Computed values

compound & space group & theory & energy of mixing from HgSe and BeSe in the F-43m structure [meV/atom] \\
\hline
cubic HgBe$_3$Se$_4$ & P$\bar{4}$3m, No. 215 & PET-OMat-S (machine-learned potential) & 96.12 \\